Calculated properties

Crystal	System	Functional	Remark	Result
Hf in place of one Si atom 0.4 Å below the Sc-terminated ScSi(010) surface	axes c < a < b	rev-vdW-DF2	run without spin, though it may be magnetic	height of Hf above the clean surface's top atoms 0.26 Å; displacement of Hf from the lattice site 0.65 Å; distance from Hf to the nearest Si 2.76 Å; distance from Hf to the nearest Sc 2.83 Å; Bader charge of Hf -0.24 e; largest displacement of a host atom 0.20 Å
single Hf-for-Ti substitution in the top atomic plane of the Si/Ti-terminated C54-TiSi2(131) slab	indexed with a < b < c	rev-vdW-DF2	-	height of Hf above the clean surface's top atoms 0.09 Å; displacement of Hf from the lattice site 0.14 Å; distance from Hf to the nearest Si 2.63 Å; distance from Hf to the nearest Ti 3.18 Å; Bader charge of Hf 1.18 e; largest displacement of a host atom 0.09 Å